Simulation summary

Formula, Symmetry, Case, Theory, Remark, Result
wurtzite GaN, P63mc, "W on Ga's site, charge +1, spin 1, about C3v symmetry, nucleus: N with 1 W at 1.98 Å and 3 Ga at 1.98 to 1.99 Å, 1.98 Å from the atom with the most spin, mean of 3 alike", DD-PBE0 on HSE06 geometries, -, ¹⁴N isotropic hyperfine coupling constant -2.57 MHz; dipolar hyperfine coupling T of ¹⁴N (A∥ = A_iso + 2T) 0.72 MHz; quadrupolar coupling constant C_Q for nitrogen-14 -0.66 MHz; spin density integrated over the atom's Voronoi cell 0.072 electrons
aluminum nitride (AlN), -, "yttrium–magnesium complex (YAl–MgAl), charge 0, spin 1/2, about Cs symmetry, nucleus: N with 4 Al at 1.85 to 1.91 Å, 2.8 Å from the atom with the most spin, mean of 2 alike", PBEsol on HSE06 geometries, -, ¹⁴N isotropic hyperfine coupling constant 0.98 MHz; dipolar hyperfine coupling T of ¹⁴N (A∥ = A_iso + 2T) 2.54 MHz; quadrupolar coupling constant C_Q for nitrogen-14 0.16 MHz; spin density integrated over the atom's Voronoi cell 0.047 electrons
beta-silicon nitride, -, "iridium atom occupying a silicon lattice site (IrSi), charge -1, spin 1, about Cs symmetry, nucleus: N with 3 Si at 1.71 to 1.75 Å, 4.51 Å from the atom with the most spin, mean of 2 alike", hybrid DFT (HSE06), the ground state is unsure, ¹⁴N isotropic hyperfine coupling constant 2.08 MHz; dipolar hyperfine coupling T of ¹⁴N (A∥ = A_iso + 2T) 0.33 MHz; quadrupolar coupling constant C_Q for nitrogen-14 -2.33 MHz; EFG asymmetry (V_xx − V_yy)/V_zz 0.30; spin density integrated over the atom's Voronoi cell 0.012 electrons; s contribution to the site's PAW-sphere spin magnetisation 0.001 electrons
h-BN, P63/mmc, "Be on B's site next to a vacancy of B, at the measured lattice, charge -1, spin 1/2, about C1 symmetry, nucleus: N with 3 B at 1.43 to 1.45 Å, 2.36 Å from the atom with the most spin", DD-PBE0 on HSE06 geometries, -, ¹⁴N isotropic hyperfine coupling constant 14.2 MHz; dipolar hyperfine coupling T of ¹⁴N (A∥ = A_iso + 2T) 2.72 MHz; quadrupolar coupling constant C_Q for nitrogen-14 0.36 MHz; spin density integrated over the atom's Voronoi cell 0.042 electrons